{"compound": "neutral Si–N bond hydrolysis in SiF3–N(CH3)SiH3 (SiCN cluster model) in water", "system": "microsolvated by 3 additional waters, in pure water, associative channel", "method": "ωB97M-V/SMD//B3LYP-D4", "remark": "this method missed its lab check; no saddle was found, so a constrained structure stands in for it", "electronic energy of TS3 (Si-N bond cleavage) relative to the separated reactants [kJ/mol]": -51.2}
{"compound": "O-covered Ir(111) (0.25 ML, fcc sites, 2×2)", "system": "Br atom (in Br3Ti; bonded to Ti) of reacted TiBr4 (split into Br3Ti (on Ir and O) and Br (on Ir)), at a coverage of 0.98/nm²", "method": "PBEsol ΔSCF on r2SCAN+rVV10 geometries", "remark": "not checked against measurements; other products may be lower", "Br 3d5/2 binding energy shift relative to Br bonded to Ti in gas-phase TiBr4 (work function of the adsorbate-free surface added) [eV]": -2.25}
{"compound": "amorphous 2:1:1 indium-gallium-zinc oxide", "system": "15 O atoms (those within 4 Å of the defect) at an O vacancy holding one H (charge -1; as H on metal; the missing O was bonded to 1 In, 1 Ga and 1 Zn; nearest metals Ga at 1.5 Å, In at 1.8 Å, Zn at 2.1 Å, In at 3.6 Å and In at 3.6 Å)", "method": "r²SCAN", "remark": "not checked against measurements; a learned potential made the glass; it may ionize in a larger cell; metals trap two of the electrons, and in HSE06 such forms are almost never as stable as charge +1; without the cell's charged background, about 0.2 eV higher per unit of positive charge", "average initial-state O 1s core-level binding energy shift relative to the same atoms in the defect-free structure [eV]": -0.14}
{"compound": "NH2-treated Ga dangling bond (N3 back-bonded) near the SiO2/Al0.25Ga0.75N interface on the polar faces", "system": "0.6 Å inside Al0.25Ga0.75N from interface 1, where its (0001) metal face meets SiO2", "method": "r²SCAN", "remark": "one site in one model; the passivant also bonds to other atoms; its depth differs with its charge; this method missed its lab check", "d(N-H), q = 0 [Å]": 1.020, "harmonic N-H stretch frequency at charge 0 [cm^-1]": 3408, "anharmonic N-H stretch vibration wavenumber, q = 0 [cm^-1]": 3238, "harmonic ν̃(N–D) for defect charge 0 [cm^-1]": 2490, "N-D stretch frequency including anharmonicity, defect charge 0 [cm^-1]": 2399}
{"compound": "aqueous etch step in which water breaks the Si-O bond of the Sn-silicate cluster Si(OH)3-OSn(OH)3 with the aid of H3PO4", "system": "3 added explicit waters, c(etchant) = 1 mol/L, along the associative path", "method": "LC-ωPBE-D3(BJ)/SMD//B3LYP-D4", "remark": "this method missed its lab check; includes the metal's uptake of water; the metal may hold too few waters; forms with a further bridge, which can be much lower, were left out", "ΔGRC relative to isolated reactants (T = 25 °C) [kJ/mol]": -51.8, "Gibbs free energy of the first intermediate (adduct) relative to the separated reactants at 25 °C [kJ/mol]": 5.2}
{"compound": "tetragonal P42/nmc ZrO2 with Sn substituting 6.25% of the cations", "system": "in-plane lattice fixed to the polar phase's (111) plane at 0% biaxial strain, most stable orientation of this phase, one Zr30Sn2O64 special quasirandom structure", "method": "DFT-LDA", "remark": "the same calculation in r2SCAN+rVV10 missed its lab check", "ΔE relative to the polar Pca2_1 film [meV per formula unit]": 11.6}
{"compound": "beta-Ga2O3", "space_group": "C2/m", "system": "vanadium (V, which isn't a vacancy) on Ga's site, charge 0, spin 1, on the Ga site with 6 O at a mean 2.00 Å, about Cs symmetry, nucleus: Ga with 4 O at 1.83 to 1.86 Å, 3.34 Å from the atom with the most spin, mean of 2 alike", "method": "DD-PBE0 on HSE06 geometries", "remark": "the isotropic part lacks core polarization", "A_iso(⁶⁹Ga) [MHz]": 20.1, "Ga-69 dipolar hyperfine constant A_dip (A∥ = A_iso + 2A_dip) [MHz]": 1.15}
{"compound": "hydroxylated α-cristobalite SiO2(101) (single silanols, 4.9 OH/nm²)", "system": "band of the O-H stretch of hydrogen-bonded OH bonded to Ge (one mode per cell) at the reacting site after the step Ge-O-H* + HfCl4 → Ge-O-HfCl3* + HCl (earlier: GeCl4 binds at O-H and loses Cl as HCl, then H2O replaces the grafted group's Cl with OH, releasing HCl (three times)), slab model with a cell area of 1.6 nm²", "method": "GGA-PBEsol", "remark": "not checked against measurements; the product may have lower forms; rough, from few k-points", "in-plane infrared intensity Ix + Iy per cell [km/mol]": 1500}